monoclinic sodium silver iodide Na2AgI3 in C2/m, #12; r²SCAN; shear modulus (Hill average): 10.03 GPa; Young's modulus (Hill average): 26.18 GPa; Poisson's ratio (Hill average): 0.304; longitudinal speed of sound in a polycrystal: 2.778 km/s; transverse speed of sound in a polycrystal: 1.473 km/s; elastic Debye temperature: 154.4 K
Y3In3SeS5 in Cm; PET-OMat-S (machine-learned potential) (remark: doubtful: the cells may differ in a second way, such as a distortion that only some of them made, so their differences needn't come from the stated change); shear modulus (Hill average): 13.33 GPa; Young's modulus (Hill average): 32.32 GPa; energy of mixing from YInSe2 and YInS2 in the R3m structure: -1.189 meV/atom
rhombohedral lanthanum silver aluminum germanide LaAgAl4Ge2 in R-3m, #166; PET-OMat-S (machine-learned potential); shear modulus (Hill average): 27.69 GPa; Young's modulus (Hill average): 73.59 GPa; elastic constant C11: 117.2 GPa; elastic constant C12: 49.78 GPa; elastic constant C13: 50.03 GPa; elastic constant C33: 110.4 GPa
monoclinic Ba4AgAuO4F2 in C2/m, #12; r²SCAN; shear modulus (Hill average): 12.26 GPa; Young's modulus (Hill average): 33.95 GPa; energy of mixing from Ba2AuO2F and Ba2AgO2F in the R-3m structure: 0.359 meV/atom; Poisson's ratio (Hill average): 0.385; longitudinal speed of sound in a polycrystal: 3.333 km/s; transverse speed of sound in a polycrystal: 1.443 km/s
tetragonal silver copper indium telluride AgCuIn2Te4 in I-42m, #121; SOGGA; shear modulus (Hill average): 16.92 GPa; Young's modulus (Hill average): 45.58 GPa; elastic constant C11: 63.57 GPa; elastic constant C12: 42.79 GPa; elastic constant C13: 42.66 GPa; elastic constant C33: 62.77 GPa
monoclinic PdNi intermetallic in C2/m, #12; MEAM (force field); shear modulus (Hill average): 61.66 GPa; Young's modulus (Hill average): 166.7 GPa; Poisson's ratio (Hill average): 0.352; longitudinal speed of sound in a polycrystal: 5.074 km/s; transverse speed of sound in a polycrystal: 2.425 km/s; elastic Debye temperature: 344.7 K
monoclinic sodium lanthanum thallium selenide NaLa2TlSe4 in P2/m, #10; PET-OMat-S (machine-learned potential); shear modulus (Hill average): 17.91 GPa; Young's modulus (Hill average): 45.52 GPa; Poisson's ratio (Hill average): 0.271; longitudinal speed of sound in a polycrystal: 3.231 km/s; transverse speed of sound in a polycrystal: 1.811 km/s; elastic Debye temperature: 190.6 K
CsNa5Bi2 in P3m1; r²SCAN; shear modulus (Hill average): 7.28 GPa; Young's modulus (Hill average): 18.39 GPa; elastic constant C11: 33.17 GPa; elastic constant C12: 11.33 GPa; elastic constant C13: 4.47 GPa; elastic constant C33: 17.46 GPa